First-principles data

LuY₂IrI₃ [P2₁/m] / r2SCAN+rVV10 / largest principal value of the plasma frequency tensor 2.32 eV / intermediate-to-minimum plasma frequency ratio 4.2
LuSeF [P4/nmm] / HSE06 / calculated band gap 1.96 eV
TlBiMo₂O₈ [Pccm] / an optimally tuned hybrid (PBE-based) / tuned fraction of short-range exact exchange 19.9 % / Wannier spread Ω of the orbital used for tuning 1.20 Å²
BaUO₂F₄ [I4̄] / an independent-particle absorption spectrum (r2SCAN, shifted to HSE06's gap) / absorption onset (α = 1 μm⁻¹) 6.16 eV / ion-clamped dielectric constant within the independent-particle approximation (IPA) 2.32 / Abbe coefficient 56.7 / variation of the optical absorption onset with polarisation 0.64 eV / calculated absorption onset relative to the band gap 1.19 eV
In₂CrVO₆ [R3] / r2SCAN+U (remark: the magnetic order is undecided) / largest atom-resolved magnetic moment 2.48 Bohr magnetons / saturation magnetization 0.52 T / energy by which FM order is favored over the best competing order 0.0 meV per magnetic atom
BiSnSe₂Br [C2/m] / r2SCAN+rVV10 / crystal density 6.27 g/cm^3 / energy relative to competing phases 41 meV per atom / E_coh 3.11 eV per atom
Pb₂CoTaO₆ [C2/m] / r2SCAN+U / crystal density 9.83 g/cm^3 / energy relative to competing phases 101 meV per atom
Cu₂SiSe₃ [Imm2] / HSE06 / magnetization M 0.00 μ_B/atom